1. rutile TiO2 supercell (8 formula units) with 1 Si substituting for Ti, (001) film at -2% biaxial strain, space group C2/m, the ideal rutile cell's axes a ≤ b, single domain at 0 K and fixed strain: LDA (remark: the same calculation in r2SCAN+rVV10 missed its lab check; undoped rutile TiO2 comes out much too soft) lowest principal static k-value 70.8, intermediate principal value of the static permittivity tensor 87.7, largest principal static dielectric constant 103
2. rutile TiO2 with 2 Al for Ti and 1 O vacancy in 12 formula units, one quasi-random cell, stress-free, space group P1, the ideal rutile cell's axes a ≤ b, single domain at 0 K and fixed strain: r²SCAN+rVV10 with PBEsol's Born charges and ε∞ (remark: this method missed its lab check; the cell is polar, so this may be a frozen ferroelectric's response; undoped rutile TiO2 comes out much too soft) lowest principal static k-value 78.7, intermediate principal value of the static permittivity tensor 135, largest principal static dielectric constant 162
3. rutile TiO2, (110) film at -0.5% biaxial strain, space group Imma, the ideal rutile cell's axes a ≤ b, single domain at 0 K and fixed strain: PBEsol (remark: the same calculation in r2SCAN+rVV10 missed its lab check; its symmetry isn't settled; undoped rutile TiO2 comes out much too soft) lowest principal static k-value 180, intermediate principal value of the static permittivity tensor 234, largest principal static dielectric constant 455
4. rutile TiO2 with 1 Hf for Ti in 8 formula units, stress-free, space group C2/m, the ideal rutile cell's axes a ≤ b, single domain at 0 K and fixed strain: PBEsol (remark: the same calculation in r2SCAN+rVV10 missed its lab check; undoped rutile TiO2 comes out much too soft) lowest principal static k-value 152, intermediate principal value of the static permittivity tensor 243, largest principal static dielectric constant 335